Calculated properties

| Compound | Space group | Case | Functional | Formation energy per atom [eV per atom] | experiment |
|---|---|---|---|---|---|
| Fe2MnAl | I4/mmm, tetragonal | - | r2SCAN | -0.1 | - |
| Sc2Ti2N3 | R-3m, rhombohedral | no spin | r2SCAN | -1.8 | - |
| Fe8Sn3Se19 | P21/c | no spin | r²SCAN+rVV10 | -0.3 | - |
| germanium (Ge) | R-3m, rhombohedral | - | r²SCAN+rVV10 | 0.0 | - |
| ScTiN | C2/m | - | r2SCAN | -1.4 | - |
| Na2CuVS4 | Fddd, orthorhombic | - | r²SCAN+rVV10 | -1.0 | - |
| Ga6AlAs4Te4 | F-43m, cubic | - | r²SCAN+rVV10 | -0.4 | - |
| Lu16Zr15PO55N | Pm, monoclinic | - | r2SCAN | -3.6 | - |
| ScTe2 | P-3m1, trigonal | - | rev-vdW-DF2 | -0.9 | - |
| Mg30HgZnSe32 | Pm-3m, cubic | - | r²SCAN+rVV10 | -1.4 | - |
| Ba2CdZrO5 | Ima2, orthorhombic | - | r2SCAN | -2.9 | - |
| CsRbLa2Th2Ti2O12 | P-4, tetragonal | - | r2SCAN | -3.4 | - |
| barium monotelluride (BaTe) | P-3m1, trigonal | - | r²SCAN+rVV10 | -2.1 | BaTe (Fm-3m): formation enthalpy = -269.6 kJ/mol |
| BaHfBi | I4/mmm | - | r²SCAN+rVV10 | -0.5 | - |
| Li2Ag2Zn2GeSiO8 | P-4 | - | HSE06 | -1.7 | - |
| Sr2CaO3 | C2/m, monoclinic | - | r²SCAN+rVV10 | -3.1 | - |
| IrTaO4 | P21/c, monoclinic | - | HSE06 | -2.0 | - |
| CdSiTe3 | C2/m | no spin | r²SCAN+rVV10 | -0.2 | - |
| Au3Ge2P4 | C2/c | - | r2SCAN | -0.1 | - |
| Re6C3N | P-6m2 | - | r2SCAN | 0.0 | - |
| BaPtSb | I41md, tetragonal | - | r2SCAN | -1.1 | - |
| HfTe2 | P-3c1 | - | optB86b-vdW | -0.8 | - |
| Cu2CdSnTe3Se | Cm, monoclinic | - | r²SCANh | -0.4 | - |
| Ta4Se9 | P3m1, trigonal | no spin | r²SCAN+D4 | -0.8 | - |